Computed values

GFN1-xTB (tight binding) predicts that InGa$_{2}$P$_{2}$As (Imm2) has a K$_{0}$ of 68 GPa.
HSE06 gives a (110)-oriented RuZn$_{4}$ surface (I4/m) (slab thickness = 8.8 Å) a D(E) averaged from about 0.2 eV below to about 0.2 eV above E$_{F}$ of 0.170 states/eV per atom.
PBEsol predicts that a (11-20)-oriented PtAu$_{3}$ surface (P-6m2) (slab thickness = 5.6 Å) has a workfunction of 5.17 eV.
LDA predicts that NaCuHgGeS$_{4}$ (C2) (remark: doubtful: it includes the strain energy of another functional's geometry) has a ΔH$_{mix}$ relative to Na$_{2}$HgGeS$_{4}$ (I-42m) and Cu$_{2}$HgGeS$_{4}$ (I-42m) of 17.66 meV/atom.
LDA predicts that the point defect Va$_{P}^{×}$ in YCo$_{2}$P$_{2}$ (P-3m1) (calculated in a cell of 30 atoms) has a D(E) averaged from about 0.4 eV below to about 0.4 eV above E$_{F}$ of 0.736 states/eV per atom.
HSE06 predicts that PdNiZnIn (F-43m) has a D(E) averaged from about 0.2 eV below to about 0.2 eV above E$_{F}$ of 0.337 states/eV per atom and an average Fermi velocity of 10.34 10⁵ m/s.
HSE06 gives a (010)-oriented In$_{4}$Sn$_{5}$ surface (C2/m) (slab thickness = 9.6 Å) (remark: doubtful: it includes the strain energy of another functional's geometry) a surface energy per unit area of 0.40 J m-2.
MS-PBEl gives a (10-10)-oriented CsKNa$_{2}$Te$_{2}$ surface (P-3m1) (slab thickness = 13.9 Å) a VBM depth below vacuum of 3.97 eV.
SOGGA gives a 2D slab of TaSn$_{2}$PtSe$_{8}$ (Pm) (1 monolayer) (remark: doubtful: it includes the strain energy of another functional's geometry) an enthalpy of formation of -0.41 eV/atom.
r²SCAN predicts that a (010)-oriented Nb$_{2}$NiAs surface (P2$_{1}$/m) (slab thickness = 3.6 Å) has a workfunction of 4.11 eV.
r2SCAN+rVV10 predicts that the point defect Co$_{Ru}$ in RuGa$_{2}$ (Fddd) (1 in every 16 substituted) has a calculated ε(lowest unoccupied) − ε(highest occupied) of 0.000 eV.
PBEsol+DMFT gives the point defect S$_{Se}$ (site 4 of 5) in Hf$_{3}$V$_{2}$Se$_{10}$ (P-1) (1 in every 20 substituted) a maximum long-time d-shell magnetic moment in the paramagnetic phase of 1.344 μB and a largest instantaneous d-shell magnetic moment of 2.119 μB.
HISS gives a (100)-oriented LuCo$_{2}$Ge$_{2}$ surface (I4/mmm) (slab thickness = 5.8 Å) (remark: doubtful: it includes the strain energy of another functional's geometry) a surface energy per unit area of 2.31 J m-2.
PBEsol+DMFT predicts that Fe$_{3}$Pd$_{5}$ (Cmmm) has a maximum long-time d-shell magnetic moment in the paramagnetic phase of 2.857 μB and a largest instantaneous d-shell magnetic moment of 2.988 μB.
vdW-DF3-opt1 predicts that the (10-10) surface of LaPd2Ga (P63/mmc) (7.6 Å film) has a workfunction of 3.64 eV.
PBEsol predicts that La3AlO (Pm-3m) has a K$_{0}$ of 74 GPa.
PBEsol predicts that Si2GeSn (Fmm2) has an enthalpy of formation of 0.18 eV/atom.
HSE06 predicts that the (010) surface of Sn6AsTe3S2 (C2/m) (6.4 Å film) has a D(E) averaged from about 0.2 eV below to about 0.2 eV above E$_{F}$ of 0.207 states/eV per atom.
BLYP predicts that Y$_{4}$AuCu$_{2}$Zn (R-3m) has a D(E) averaged from about 0.2 eV below to about 0.2 eV above E$_{F}$ of 0.666 states/eV per atom.
optB86b-vdW gives Ti$_{2}$Ni$_{3}$Cu (P-3m1) a calculated bandgap of 0.00 eV.
r²SCAN gives Rh substituting for Ir in SrIr2O6 (P-31m) (1 in 6) (remark: doubtful: two programs disagree under PBEsol) a net spin magnetisation per cell of 4.119 μB.
r²SCAN gives the point defect Va$_{Tl}^{×}$ in RbTlS (C2/m) (supercell size: 36 atoms, reference: pure elements) a defect formation energy of 1.43 eV.
HSE06 predicts that a slab cut parallel to the (010) plane of ordered InP$_{0.4}$Sb$_{0.6}$ (about 9 Å thick, orientation given in the ordered crystal's axes, with gallium in place of the outermost indium) (remark: doubtful) has a D(E) averaged from about 0.2 eV below to about 0.2 eV above E$_{F}$ of 0.415 states/eV per atom.
SevenNet-l3i5 (machine-learned potential) gives V11Cr (Cmmm) a K$_{0}$ of 185 GPa.
LDA gives a neutral C interstitial in TiSi2C3 (Cm) (48-atom cell, from the pure elements) (remark: doubtful: it includes the strain energy of another functional's geometry) a defect formation energy of 1.39 eV.
PBEsol gives the point defect Ag$_{Mg}$ in MgCu$_{2}$ (P6$_{3}$/mmc) (1 in every 12 substituted) a D(E) averaged from about 0.4 eV below to about 0.4 eV above E$_{F}$ of 0.369 states/eV per atom.
r²SCAN predicts that the (010) surface of CoPS (Pmn21) (8.7 Å film) has a nearest-neighbor distance averaged over all atoms of 2.146 angstrom, a height difference between the highest and lowest nuclei in the film of 8.385 angstrom and a smallest interatomic separation of 2.097 angstrom.
PBEsol predicts that the point defect Va$_{Pd}^{×}$ (site 3 of 5) in NbPd$_{14}$Zn (P4/mmm) (supercell size: 32 atoms, reference: pure elements) has a defect formation energy of 1.75 eV.
PET-OMAD-S (machine-learned potential) predicts that Cu$_{4}$Ag$_{2}$Al$_{9}$ (C2) has an average volume per atom of 14.6 Å^3/atom.
HISS gives a (100)-oriented Ag$_{2}$GeS$_{2}$Te surface (Imm2) (slab thickness = 4.1 Å) an EA of 3.52 eV.
r²SCAN gives KAg$_{2}$VO$_{4}$ (I-42m) (remark: doubtful) an electron effective mass of 1.18 m0.
r²SCAN predicts that the point defect Ag$_{Cu}$ (site 1 of 3) in Au$_{3}$Cu$_{5}$ (Cmmm) (1 in every 20 substituted) has a D(E) averaged from about 0.4 eV below to about 0.4 eV above E$_{F}$ of 0.276 states/eV per atom.